DFT results

At the r²SCAN+rVV10 level, the reconstructed clean β-Si3N4(0001) surface after adsorption of 5.3 Cl/nm² (1.50 nm² cell) (remark: a rebuilt layer, which a real surface needn't reach; from a provisional projection) shows a ⟨ICOHP⟩ of Cl–Si bonds, added Cl bound to 1 Si of -7.95 eV and a mean Cl-Si bond order (ICOBI) for added Cl bonded to 1 Si of 0.89.